Calculated properties

6H-SiC (P63mc)
functional: DFT-PBE
ΔE (vs. R3m phase): -0.15 meV per atom

nickel cobalt silicide (NiCo3Si4) (R3)
functional: DFT-PBEsol
computed electronic band gap: 0.00 eV

Sr2Bi2O5 (P21/c)
functional: MACE-MPA-0 (machine-learned potential)
atomic volume: 18.3 Å³/atom

yttrium scandium nitride (YSc4N5) (I4/m), +2% biaxial strain in the (110) plane
functional: DFT-PBEsol
computed electronic band gap: 0.00 eV

yttrium cadmium selenide (Y2CdSe4) (P3m1), at 0.5 GPa
functional: SevenNet-0 (machine-learned potential)
remark: without LO-TO splitting
highest phonon wavenumber at q = 0 (without LO–TO splitting): 274 cm⁻¹

MnFe2Ni3 intermetallic (P4/mmm), +0.5% biaxial strain in the (001) plane
functional: DFT-PBE
atomic volume: 11.3 Å³/atom

Ta2WCo9 intermetallic (P-3m1)
functional: SevenNet-l3i5 (machine-learned potential)
C44: 92.13 GPa
Poisson's ratio (Voigt–Reuss–Hill average): 0.329
longitudinal sound speed in the polycrystalline material: 5.709 km s⁻¹
shear sound speed (polycrystalline): 2.882 km s⁻¹
elastic Debye temperature θ_D: 421.6 K

tungsten sulfide (WS2), ultrathin sheet
functional: DFT (r2SCAN)
average two-dimensional elastic modulus E_2D: 148.1 N/m

NbSe2, sheet, +1% uniaxial strain in its plane, at right angles to a shortest lattice vector
functional: DFT-PBEsol
DOS near E_F (about ±0.2 eV): 0.905 states/eV per atom

MgCdZnO3 (P3m1), +0.75% uniaxial strain along [1-100]
functional: DFT-PBE
atomic volume: 11.1 Å³/atom

barium calcium hafnium oxide (BaCaHf2O6) (Amm2)
functional: DFT-PBEsol
electron effective mass: 0.69 m₀

Rb5PI2 (P4/mmm), at 1 GPa
functional: PBE0@PBE
computed electronic band gap: 2.10 eV